At the DFT-r2SCAN level, Rb5AuI4 in I4/mmm shows a frequency of the lowest Γ-point optical mode (negative values denote imaginary frequencies) of 13.73 1/cm, an average ε∞ of 2.795, a directionally averaged long-wavelength refractive index of 1.672 and a ne − no of -0.006.

According to DFT-HSE06, FeIr2 in P-3m1 has a calculated bandgap of 0.00 eV.

According to DFT-HSE06, NbTi2SiC4 in P3m1 has an E_form of -0.15 eV/atom.

According to DFT-PBEsol, BeZnTeSe in P1 (remark: doubtful: it relaxed to a cell whose proportions differ from the given one's by over 8%) has a total (electronic + ionic) dielectric constant of 9.9.

According to sX-LDA, BaCu3O4 in Cmmm (+3% uniaxial strain along [001]) (remark: doubtful) has a calculated bandgap of 2.92 eV.

At the DFT-PBEsol level, TiRuAl2 in F-43m shows a frequency of the lowest Γ-point optical mode (negative values denote imaginary frequencies) of 189.1 1/cm, a directionally averaged lattice thermal conductivity κL at 300 K of 13.26 W/mK and an average lattice thermal conductivity of the isotopically pure crystal at 300 K of 13.59 W/mK.

At the DFT-r2SCAN level, ordered GeS0.25Se0.5Te0.25 in P2/m (remark: without LO-TO splitting) shows a highest phonon wavenumber at q = 0 (without LO–TO splitting) of 194 1/cm.

According to DFT-HSE06, ScIrPdIn in I-4m2 has an E_form of -0.91 eV/atom.

According to EAM (force field), Fe2CoPd3 in P2/m has a frequency of the lowest Γ-point optical mode (negative values denote imaginary frequencies) of 72.43 1/cm.

According to SOGGA11, TaRh2B4 in Immm (-0.75% [001] uniaxial strain) has a calculated bandgap of 0.00 eV.

At the DFT-HSE06 level, NaLiIn2Te4 in I-4 shows an E_form of -0.74 eV/atom.

At the DFT-PBEsol level, TiNiGe in Pnma ((001) plane strained biaxially by -0.75%) shows a strain energy of 1.471 meV/atom and a half-trace of the in-plane stress tensor (compression negative) of -2.352 GPa.

According to BLYP, BaPtZn2Ge in I4mm has a volume per atom of 23.5 Å³/atom.

According to DFT-r2SCAN, Ag2TiSTe2 in Cmc21 (remark: doubtful: the gap is so narrow that the bands may be inverted) has a hole effective mass (harmonic mean over directions) of 0.563 m_0.

At the DFT-HSE06 level, Ca4Cu4As2BiSb in Imm2 (remark: doubtful) shows a calculated bandgap of 0.29 eV.

At the SG4 level, VPdSi2 in P4/mmm shows a basal-plane ρλ of 7.408 10⁻¹⁶ Ω m² and a ρλ product along [001] of 10.52 10⁻¹⁶ Ω m².

At the DFT-PBEsol level, AgBTe2 in C2/m shows a volume per atom of 23.6 Å³/atom.

According to DFT-r2SCAN, Sn7S2SeTe4 in R3m (remark: doubtful: the gap is so narrow that the bands may be inverted) has a me* of 0.17 m_0.

According to DFT-HSE06, LiCa2AgBr6 in R3 has a calculated minimum direct band gap of 4.641 eV.

At the DD-RSH-CAM level, Ti2Si3C5 in R3m shows a calculated bandgap of 1.71 eV.

According to DFT-r2SCAN, HfOsIrAl in F-43m (remark: without LO-TO splitting) has a highest phonon wavenumber at q = 0 (without LO–TO splitting) of 286 1/cm.

According to rVV10, WVMo2S8 in P-6m2 has a frequency of the lowest Γ-point optical mode (negative values denote imaginary frequencies) of 19.37 1/cm.

At the DFT-PBEsol level, Sr2GeTe2F2 in P-4m2 shows a frequency of the lowest Γ-point optical mode (negative values denote imaginary frequencies) of 36.50 1/cm, an average ε∞ of 7.040 and a directionally averaged long-wavelength refractive index of 2.653.

According to DFT (LDA), Mg4P2O in I4/mmm (remark: doubtful) has a hole effective mass (harmonic mean over directions) of 0.559 m_0.